DFT results

1. yttrium platinum germanide (YPtGe) (Pnma): r2SCAN per cent change in a-axis length for a unit-cell volume change of 1 per cent 0.47, percent change in lattice parameter b per 1% change in volume 0.27, per cent change in c-axis length for a unit-cell volume change of 1 per cent 0.27
2. iron cobalt arsenide (FeCoAs) (P-62m): r2SCAN (remark: In frozen waves, with the same functional and other k-points, the mode nearest to the one at 20 cm⁻¹ lies at 40, so that frequency is doubtful) per cent change in a-axis length for a unit-cell volume change of 1 per cent 0.33, per cent change in c-axis length for a unit-cell volume change of 1 per cent 0.34
3. C14 ScRu2: r2SCAN per cent change in a-axis length for a unit-cell volume change of 1 per cent 0.30, per cent change in c-axis length for a unit-cell volume change of 1 per cent 0.41
4. Hg3AsSe4Br (P63mc): r2SCAN+rVV10 per cent change in a-axis length for a unit-cell volume change of 1 per cent 0.09, per cent change in c-axis length for a unit-cell volume change of 1 per cent 0.82
5. Cu2Al2TeS3 (C2): r2SCAN per cent change in a-axis length for a unit-cell volume change of 1 per cent 0.30, percent change in lattice parameter b per 1% change in volume 0.33, per cent change in c-axis length for a unit-cell volume change of 1 per cent 0.38
6. yttrium aluminum silicide (Y2AlSi2) (Immm): r2SCAN per cent change in a-axis length for a unit-cell volume change of 1 per cent 0.30, percent change in lattice parameter b per 1% change in volume 0.46, per cent change in c-axis length for a unit-cell volume change of 1 per cent 0.25
7. sodium selenide (Na2Se2) (P63/mmc): r2SCAN+rVV10 per cent change in a-axis length for a unit-cell volume change of 1 per cent 0.31, per cent change in c-axis length for a unit-cell volume change of 1 per cent 0.38
8. calcium gold arsenide (CaAuAs) (P63/mmc): r2SCAN per cent change in a-axis length for a unit-cell volume change of 1 per cent 0.19, per cent change in c-axis length for a unit-cell volume change of 1 per cent 0.62
9. CuCN2 (Cmcm): r2SCAN+rVV10 per cent change in a-axis length for a unit-cell volume change of 1 per cent 0.10, percent change in lattice parameter b per 1% change in volume 0.81, per cent change in c-axis length for a unit-cell volume change of 1 per cent 0.09
10. Zr2V3Ru intermetallic (P63/mmc): r2SCAN per cent change in a-axis length for a unit-cell volume change of 1 per cent 0.37, per cent change in c-axis length for a unit-cell volume change of 1 per cent 0.26
11. yttrium rhodium silicide (YRh3Si2) (P6/mmm): r2SCAN per cent change in a-axis length for a unit-cell volume change of 1 per cent 0.38, per cent change in c-axis length for a unit-cell volume change of 1 per cent 0.23
12. InAsTe3 (P21/m): r2SCAN+rVV10 per cent change in a-axis length for a unit-cell volume change of 1 per cent 0.22, percent change in lattice parameter b per 1% change in volume 0.14, per cent change in c-axis length for a unit-cell volume change of 1 per cent 0.64
13. strontium zirconium oxide (Sr2Zr7O16) (R-3): r2SCAN per cent change in a-axis length for a unit-cell volume change of 1 per cent 0.35, per cent change in c-axis length for a unit-cell volume change of 1 per cent 0.31
14. magnesium mercury cadmium sulfide (MgHgCd2S4) (I-42m): r2SCAN+rVV10 per cent change in a-axis length for a unit-cell volume change of 1 per cent 0.35, per cent change in c-axis length for a unit-cell volume change of 1 per cent 0.31
15. barium yttrium oxide (Ba3Y2O6) (I4/mmm): r2SCAN per cent change in a-axis length for a unit-cell volume change of 1 per cent 0.30, per cent change in c-axis length for a unit-cell volume change of 1 per cent 0.40
16. BiSiTe3 (R-3): r2SCAN+rVV10 per cent change in a-axis length for a unit-cell volume change of 1 per cent 0.15, per cent change in c-axis length for a unit-cell volume change of 1 per cent 0.70